DFT results

With PBE, we obtain for KBa4Sb3O [I4/mcm] a net magnetization of 0.00 μB/atom.
Calculations on LiN (lithium nitride) [I-4m2] with r²SCAN yield a net magnetization of 0.00 μB/atom.
With r2SCAN+rVV10, we obtain for RbPbF<sub>3</sub> (rubidium lead fluoride) [Cmcm] a net magnetization of 0.00 μB/atom.
With r²SCAN, we obtain for Sr2Zn2O(BO3)2 [P-6] a net magnetization of 0.00 μB/atom.
With PBE, we obtain for YTi<sub>2</sub>Si<sub>2</sub> (yttrium titanium silicide) [I4/mmm] a net magnetization of 0.00 μB/atom.
Calculations on Sb<sub>2</sub>O<sub>3</sub> [Cmme] with PBE yield a net magnetization of 0.00 μB/atom.
Calculations on Mg<sub>4</sub>H(BH<sub>4</sub>)<sub>7</sub> [Cm] with r²SCAN yield a net magnetization of 0.00 μB/atom.
With r2SCAN+U, we obtain for V(BF<sub>4</sub>)F [C2/c] a net magnetization of 0.00 μB/atom.
Calculations on Li<sub>2</sub>SnF<sub>6</sub> (lithium tin fluoride) [Cmce] with PBE yield a net magnetization of 0.00 μB/atom.
With PBE, we obtain for Ta2Nb3B6 [Cmmm] a net magnetization of 0.00 μB/atom.
With HSEsol, we obtain for Hg2GeSe4 [I-4] a net magnetization of 0.00 μB/atom.
With HSE06, we obtain for RbTl<sub>3</sub>InF<sub>7</sub> (rubidium thallium indium fluoride) [P1] a net magnetization of 0.00 μB/atom.
With r²SCAN, we obtain for the Ta-Ni-Al compound TaNi<sub>6</sub>Al [Fm-3m] a net magnetization of 0.00 μB/atom.
Calculations on AgPbF<sub>8</sub> (silver lead fluoride) [C2/m] with PBE yield a net magnetization of 0.00 μB/atom.
Calculations on Cs<sub>6</sub>AuBiF<sub>2</sub> (cesium gold bismuth fluoride) [Fm-3m] with r²SCAN yield a net magnetization of 0.00 μB/atom.
Calculations on L21 Fe<sub>2</sub>TiAl with PBE yield a net magnetization of 0.23 μB/atom. As measured, Fe2TiAl (phase not stated) has a saturation moment per atom of 0.0275 μB (4.2 K).
With r²SCAN, we obtain for GdNiC<sub>2</sub> (gadolinium nickel carbide) [Cc] a net magnetization of 0.00 μB/atom.
Calculations on MgMoO<sub>4</sub> (magnesium molybdenum oxide) [Cmcm] with r²SCAN yield a net magnetization of 0.00 μB/atom.
With r2SCAN+U, we obtain for SrMo2O2(P2O7)2 [P21/c] a net magnetization of 0.00 μB/atom.
Calculations on SnMoF<sub>5</sub> (tin molybdenum fluoride) [C2/c] with r2SCAN+U yield a net magnetization of 0.00 μB/atom.
With r2SCAN+D4, we obtain for Sb<sub>2</sub>Te<sub>3</sub> [P4/m] a net magnetization of 0.00 μB/atom.
With r2SCAN+rVV10, we obtain for CsCaCl<sub>3</sub> (cesium calcium chloride) [Cmcm] a net magnetization of 0.00 μB/atom.
With r²SCAN, we obtain for BaBi<sub>2</sub>SnS<sub>5</sub> (barium bismuth tin sulfide) [Cmcm] a net magnetization of 0.00 μB/atom.
With r2SCAN+rVV10, we obtain for BaCa2Sb2 [P-3m1] a net magnetization of 0.00 μB/atom.
Calculations on RbGaMoI7 [Cmc21] with r2SCAN+rVV10 yield a net magnetization of 0.00 μB/atom.
With PBE, we obtain for FeHfTaO₆ [P4̄2₁m, no. 113] a net magnetization of 0.00 μB/atom.
Calculations on Fe3RhN4 [I-42m] with r²SCAN yield a net magnetization of 0.00 μB/atom.
With HSE06, we obtain for Mg<sub>2</sub>HfZrN<sub>4</sub> (magnesium hafnium zirconium nitride) [R-3m] a net magnetization of 0.00 μB/atom.
Calculations on Cd<sub>2</sub>FeOCl<sub>5</sub> [P2/m] with r2SCAN+U yield a net magnetization of 0.00 μB/atom.
With r²SCAN, we obtain for the Gd-Co-Be compound GdCo<sub>3</sub>Be<sub>2</sub> [P6/mmm] a net magnetization of 0.79 μB/atom.
Calculations on MnScSb<sub>2</sub>O<sub>6</sub> [P1] with r2SCAN+rVV10 (remark: the magnetic order is undecided) yield a net magnetization of 0.40 μB/atom.
Calculations on KPbNbTcO<sub>6</sub> [P4/nmm] with r2SCAN+rVV10 yield a net magnetization of 0.00 μB/atom.